DFT results

InGaZnO₄ in the amorphous phase, O atom (bonded to 2 In, 1 Ga and 1 Zn; 3.46 Å from the defect) at an O vacancy (charge 0; the missing O was bonded to 1 Ga and 3 Zn; nearest metals Zn at 1.7 Å, Zn at 1.8 Å, Ga at 1.8 Å, Zn at 2.6 Å and In at 3.4 Å) by LAK on r2SCAN geometries (remark: such values missed their lab check; a learned potential made the glass) => ¹⁷O C_Q 2.90 MHz